Simulation summary

* Ca3MgZn2N2As2 in Pm: HSE06 calculated band gap Eg 1.22 eV
* Fe5CoPd4 in Cmmm: MACE-MPA-0 (machine-learned potential) volume 13.5 Å3/atom
* SnInCo2Ir2Hf2 in P-4m2: PBEsol net spin moment 0.29 μB per atom
* Zr4Ta4SiGe3 in Pm: PET-OMAD-S (machine-learned potential) Voigt–Reuss–Hill shear modulus 79.86 GPa, Young's modulus (Voigt–Reuss–Hill average) 203.3 GPa, Poisson's ratio (Hill) 0.273, aggregate compressional wave velocity VP 4.982 km s⁻¹, vt (polycrystal) 2.783 km s⁻¹, θD^el 352.5 K
* CoNi4Nb in F-43m: PET-OMat-S (machine-learned potential) (remark: without LO-TO splitting) maximum zone-center phonon frequency (no LO-TO splitting) 438 1/cm
* lithium carbodiimide (Li2CN2) in I4/mmm: PBEsol static k value 5.1
* Pb3HgSe2Te2 in Cmmm, +2.4% (010) biaxial strain: r2SCAN length of lattice vector a 8.944 Å, b lattice parameter 12.85 Å, lattice parameter c 4.457 Å, mass density 8.010 g/cc, average nearest-neighbor distance 3.088 Å, shortest Te–neighbor distance in the first coordination shell 3.030 Å
* Hf2CaBaO6 in Fm-3m, cell parameters taken from BaSrHf2O6: HSE06 calculated band gap Eg 5.22 eV
* W3VS4Te4 in Pm: rev-vdW-DF2 density of states within about 0.4 eV of the Fermi energy 0.331 states/eV per atom
* Fe2CrSi3 in Cmmm: LDA (remark: doubtful: it relaxed to a cell whose proportions differ from the given one's by over 8%) volume 12.5 Å3/atom
* Mo4Al2Nb3 in P-3m1, uniaxial strain ε = -1.5% along [1-100]: HSE06 calculated band gap Eg 0.00 eV
* Sc6Zr3SO2 in C2/m, +2.25% shear strain between [001] and [010]: HSE06 calculated band gap Eg 0.00 eV
* In2Mg in I4/mmm, uniaxial strain ε = +4.5% along [110]: r2SCAN (remark: without LO-TO splitting) maximum zone-center phonon frequency (no LO-TO splitting) 184 1/cm
* Ga2Pd2PtLa in Cmmm, -3.6% (010) biaxial strain: PBEsol density of states within about 0.2 eV of the Fermi energy 0.533 states/eV per atom, strain energy per atom 42.50 meV atom⁻¹, average in-plane stress (σxx + σyy)/2 (tensile > 0) -11.00 GPa
* AgPtCa4 in C2/c, +2.4% (001) biaxial strain: r2SCAN density of states within about 0.4 eV of the Fermi energy 0.614 states/eV per atom, strain energy per atom 5.733 meV atom⁻¹, average in-plane stress (σxx + σyy)/2 (tensile > 0) 1.274 GPa
* Np2Te5 in P42/nmc: PBEsol volume 27.6 Å3/atom